DFT (PBEsol) gives γ-MoC [P-6m2] an electronic density of states near the Fermi level (within about 0.2 eV) of 0.211 states/eV per atom and an average Fermi velocity of 5.693 10⁵ m/s.
DFT (PBEsol) gives MnCuS2 [P63/mmc, hexagonal] (fixed CuCoS2 cell) an electronic density of states near the Fermi level (within about 0.2 eV) of 0.334 states/eV per atom, a near-EF spin polarization of -87.81 % and a largest single-site spin moment (m_max) of 1.959 Bohr magnetons.
LAK predicts that ordered Hf0.75Zr0.25N [Pm-3m, cubic] has an electronic density of states near the Fermi level (within about 0.2 eV) of 0.309 states/eV per atom.
WC predicts that Ga2CuPdCa [I-4m2, tetragonal] (external pressure of 10 GPa) has an electronic density of states near the Fermi level (within about 0.2 eV) of 0.492 states/eV per atom.
DFT (PBEsol) gives Ga7Ni2Sc [I4/mmm, tetragonal] an electronic density of states near the Fermi level (within about 0.2 eV) of 0.277 states/eV per atom.
WC gives PdFe2 [P-3m1, trigonal] (fixed Fe2Ni cell) an electronic density of states near the Fermi level (within about 0.2 eV) of 1.269 states/eV per atom, a near-EF spin polarization of -46.54 % and a largest single-site spin moment (m_max) of 2.632 Bohr magnetons.
MS-PBEl predicts that CoRu3NbTa3 [Amm2, orthorhombic] (remark: doubtful: the average over energy may be far from the value at the Fermi level itself, and can even change the other way) has an electronic density of states near the Fermi level (within about 0.2 eV) of 0.839 states/eV per atom.
OFR2 predicts that CoPt2Pd [P4/mmm] has an electronic density of states near the Fermi level (within about 0.2 eV) of 1.048 states/eV per atom, an average Fermi velocity of 3.958 10⁵ m/s, a near-EF spin polarization of -27.43 % and a largest single-site spin moment (m_max) of 2.042 Bohr magnetons.
DFT (PBEsol) predicts that MoKBr6 [R-3m, rhombohedral] (fixed RbMoBr6 cell) has an electronic density of states near the Fermi level (within about 0.2 eV) of 0.644 states/eV per atom, a near-EF spin polarization of 99.25 % and a largest single-site spin moment (m_max) of 0.879 Bohr magnetons.
DFT (r2SCAN) predicts that HgCdSTe [R3m] (on the lattice of HgZnSTe) has an electronic density of states near the Fermi level (within about 0.2 eV) of 0.039 states/eV per atom.
DFT (PBEsol) gives SbGa3N2P2 [P3m1] (on the lattice of SbAl3N2P2) an electronic density of states near the Fermi level (within about 0.2 eV) of 0.190 states/eV per atom.
r2SCAN+SOC gives AgPd5 [C2/m, monoclinic] an electronic density of states near the Fermi level (within about 0.2 eV) of 1.582 states/eV per atom.